{"compound": "Zn₂SSe", "space_group": "No. 8", "system": "uniaxial [100] strain of -0.5%", "method": "MS2", "m_e* [m_e]": 0.16}
{"compound": "CdH2", "space_group": "Pbcn", "method": "DFT (r2SCAN)", "calculated energy band gap [eV]": 1.33}
{"compound": "BaScRhO₆", "space_group": "No. 163", "system": "(0001) in-plane biaxial strain of -3%", "method": "DFT-PBEsol", "net magnetic moment μ [μ_B/atom]": 0.11}
{"compound": "Mo3AlC2", "space_group": "P63/mmc", "system": "on the lattice of Mo3GaC2", "method": "AM05", "calculated energy band gap [eV]": 0.00}
{"compound": "C₄N₅O₃", "space_group": "No. 2", "system": "4.5 GPa", "method": "rVV10", "atomic volume [A^3/atom]": 10.0}
{"compound": "Sr₂CuF₈", "space_group": "No. 12", "method": "SevenNet-0 (machine-learned potential)", "atomic volume [A^3/atom]": 15.5}
{"compound": "Bi₄Sb₂S₉", "space_group": "No. 8", "method": "r2SCAN+D3(BJ)", "m_e* [m_e]": 0.23}
{"compound": "BaLa₂Ir", "space_group": "No. 166", "system": "(0001) in-plane biaxial strain of -1%", "method": "vdW-DF-cx", "D(E) averaged from about 0.2 eV below to about 0.2 eV above E_F [states/eV per atom]": 0.938, "average electron speed at the Fermi level [10⁵ m/s]": 3.013, "energy difference ΔE with respect to the unstrained lattice [meV atom⁻¹]": 1.487, "average in-plane stress (tensile positive) [GPa]": -0.649}
{"compound": "Fr₂CuCl₅", "space_group": "No. 123", "method": "DFT-PBEsol", "net magnetic moment μ [μ_B/atom]": 0.09}
{"compound": "YbNi₂As₂", "space_group": "No. 139", "system": "(100) in-plane biaxial strain of +2%", "method": "SevenNet-0 (machine-learned potential)", "atomic volume [A^3/atom]": 16.7}
{"compound": "Sc8SnPb3N2", "space_group": "Amm2", "method": "DFT (r2SCAN)", "calculated energy band gap [eV]": 0.00}
{"compound": "MnRu3Ga4", "space_group": "P4/mmm", "method": "AM05", "D(E) averaged from about 0.2 eV below to about 0.2 eV above E_F [states/eV per atom]": 0.714, "spin polarization near the Fermi level [%]": -5.13, "maximum local spin moment [μ_B]": 2.476}